First-principles data

compound, space group, case, method, result
zinc-blende Si0.5Ge0.5, -, -0.5% strain applied along the [110] axis, MACE-MPA-0 (machine-learned potential), "energy relative to the unstrained cell 0.193 meV/atom; uniaxial stress, positive in tension -0.571 GPa"
Zn2Cd3Se2Te3, R3m, biaxially strained by -0.75% in the (0001) plane, r2SCAN, computed band gap 0.79 eV
dipotassium hexafluorostannate, P-31m, -, HSE06+BSE, binding energy of the lowest direct exciton 3.248 eV; energy of the lowest bright exciton 5.259 eV; refractive index at 589 nm with excitons 1.445
Rh4YCa, F-43m, -, TM, formation energy -0.52 eV/atom